Calculated properties

According to r²SCAN, Zr6RhSe2 [P-62m, no. 189] has a reflectance (450 nm) of 56 %, a reflectance (550 nm) of 59 %, a reflectance (633 nm) of 60 % and a reflectance (650 nm) of 60 %.
According to r2SCAN+U+rVV10, TiCl3 [C2/c, no. 15] has an elastic constant (C44) of 6.5 GPa, an elastic constant (C55) of 5.4 GPa, an elastic constant (C66) of 18.1 GPa, an elastic constant (C15) of 1.5 GPa, an elastic constant (C25) of -1.5 GPa and an elastic constant (C35) of 0.3 GPa.